First-principles data

1. WAlCAs (P3m1): LAK DOS near EF (about ±0.2 eV) 0.555 states/eV per atom, Fermi-surface average of vF 6.112 10⁵ m/s